Simulation summary

Cu11Ir (space group No. 189), (11-20)-plane biaxial strain: -1.5% by PET-OMat-S (machine-learned potential) => volume 12 Å³ per atom